First-principles data

layer of Al$_4$AsSb$_3$ 1.4 micrometers thick with 2.2 × 10¹⁶ dopants per cubic centimeter; band-to-band tunnelling in the simulated diode, from HSE06-matched PBE bands (remark: an upper limit); log10 tunnel current at BV: -20 A/cm²
CuNaSe (P4/nmm), V$_{\mathrm{Se}}^{×}$ center, at the Se-rich extreme; DFT-r2SCAN; ΔE$_f$: 3.0 eV
SnLuSbO$_6$ (P312); DFT-r2SCAN; formation energy per atom: -2.3 eV per atom
Cs2HfO3 (Cmcm); DFT-HSE06; formation energy per atom: -2.4 eV per atom
RaBaMgH6 (P3m1); DFT-r2SCAN; V/N: 15 Å³/atom
Sn$_5$Au$_4$Rb (P6$_3$/mmc); DFT-r2SCAN; ρ: 9.08 g/cc; decomposition energy ΔE$_d$ (compound minus competing phases): 40 meV/atom; E$_{coh}$: 3.25 eV per atom; DOS at the Fermi level: 0.32 per eV per atom
CaB2C2 (I4/mcm), (103) surface; r2SCAN+rVV10; γ$_{surf}$: 1.7 J/m^2
contact with 2 atomic layers of MgS sandwiched between Ag and InP(110); r2SCAN; electron Schottky barrier: 0.644 eV
hexagonal close-packed Zn; DFT-r2SCAN; formation energy per atom: 0.0 eV per atom
orthorhombic SrCsCl$_3$ (Pnma); r2SCAN+rVV10; net spin moment: 0.0 μB/atom
ThTeIF (P2$_1$/m), (001) facet; r2SCAN+rVV10; ionization potential (same functional as the slab calculation): 5.88 eV; electron affinity calculated with the slab's functional: 3.85 eV
rock-salt CaO (Fm-3m); r2SCAN+rVV10; calculated E$_g$: 4.2 eV; vs lab value: band gap 6.9 eV (direct, optical)
TlSbF6 (R-3); PET-OMat, on slabs that it relaxed and DFT didn't; average surface energy of the equilibrium crystal shape from slabs relaxed only with a machine-learning potential: 0.08 J/m^2; surface area contribution of the main facet family to the equilibrium morphology (slabs optimised with an ML potential alone): 67 %; flatness of the equilibrium crystal shape from slabs relaxed only with a machine-learned interatomic potential: 1; elongation ratio of the Wulff construction (ML-potential-relaxed slabs, no DFT relaxation): 1.52; sphericity Ψ of the Wulff construction from MLIP-relaxed slabs without DFT relaxation: 0.88
contact with 3 atomic layers of AlP sandwiched between Ti and GaP(110); DFT-PBEsol; base-10 logarithm of the density of mid-gap states: 13.07 per eV and cm²; interfacial work of separation: 2.35 J/m^2
SrNiGa2 (Cmcm); DFT-r2SCAN; formation energy per atom: -0.5 eV per atom
GaMoNb$_2$N (Cmcm); DFT-r2SCAN; formation energy per atom: -0.6 eV per atom